Computed values

At the binary-encounter-Bethe (BEB) theory on G0W0 levels//ωB97X-D3(BJ) level, gaseous SiH3(OtBu) (name: (tert-butoxy)silane) (remark: not checked against measurements) shows a Maxwellian EII rate coefficient at kT_e = 2 eV of 2.4e-16 m³/s, a Maxwellian EII rate coefficient at kT_e = 3 eV of 2.5e-15 m³/s, a Maxwellian EII rate coefficient at kT_e = 5 eV of 1.9e-14 m³/s and a Maxwellian EII rate coefficient at kT_e = 10 eV of 1.1e-13 m³/s.

At the HSE06 ΔSCF on r2SCAN geometries level, a Ga atom (neighbours O at 1.82, 1.83, 1.88 and 1.90 Å; nearest metal Ga at 2.84 Å; 2.56 Å from the defect) at interstitial H (charge +1; as a hydroxyl; nearest metals Ga at 2.4 Å, Ga at 2.5 Å, Ga at 2.5 Å, Ga at 2.6 Å and In at 3.2 Å) in amorphous indium gallium oxide with an atomic In:Ga ratio of 1:1 (remark: not checked against measurements; a learned potential made the glass; without the cell's charged background, about 0.2 eV higher per unit of positive charge) shows a XPS chemical shift ΔE$_b$ of the Ga 2p level relative to its mean in the defect-free film of 0.19 eV.